Computed values

| crystal | theory | remark | result |
|---|---|---|---|
| amorphous Fe66Co16B12Si6 | r²SCAN | a learned potential made the glass | ρ 7.450 g/cm³; average coordination number 12.4; average bond distance 2.504 Å; formation energy 0.00195 eV/atom |
| amorphous Si68Ca32 oxynitride with 23% N | r2SCAN with HSE06's shift | a learned potential made the glass | calculated Tauc gap 5.55 eV; index of refraction (n) for 633 nm light 1.690 |
| amorphous Zr40Si30Y30 oxide | r2SCAN with HSE06's shift | a learned potential made the glass | calculated Tauc gap 5.55 eV; index of refraction (n) for 633 nm light 1.920 |
| a-Se₆₄.₅Ge₂₂.₅Sb₁₃ | r2SCAN+D3 | a learned potential made the glass | calculated energy gap excluding band tails 1.76 eV |
| a-Se₅₆.₈S₂₃.₂Si₁₂Ge₈ | HSE | a learned potential made the glass | calculated energy gap excluding band tails 2.61 eV |
| a-HfO₂-Ta₂O₅-Nb₂O₅ (molar ratio 75:15:10) | r2SCAN+rVV10 | a learned potential made the glass | ρ 8.032 g/cm³; Young's modulus of elasticity 113 GPa; average cation coordination 6.09; average bond distance 2.055 Å; formation energy -3.39 eV/atom |
| amorphous Si70N30 at 2.555 g/cm³ | r2SCAN with HSE06's shift | a learned potential made the glass; this method failed a lab check: refractive index | index of refraction (n) for 633 nm light 3.445 |
| amorphous In₂O₃-doped SnO₂ (22.7 mol% In₂O₃) | r2SCAN with HSE06's shift | a learned potential made the glass | index of refraction (n) for 633 nm light 2.104 |
| a-Si₀.₅₅Al₀.₄B₀.₀₅O₀.₈₅N₀.₆₂ | r2SCAN with HSE06's shift | a learned potential made the glass | calculated Tauc gap 5.30 eV; index of refraction (n) for 633 nm light 1.785 |
| amorphous Fe59B29Ge12 | r²SCAN | a learned potential made the glass | ρ 7.164 g/cm³; average coordination number 11.4; average bond distance 2.417 Å; formation energy 0.0339 eV/atom |
| amorphous Ge40Te49.8Se10.2 | r2SCAN+D3 | a learned potential made the glass | calculated energy gap excluding band tails 0.98 eV |
| a-Zr₀.₅₈Hf₀.₄₂O₁.₄₅N₀.₃₆ | r²SCAN | a learned potential made the glass | static k value 23.8 |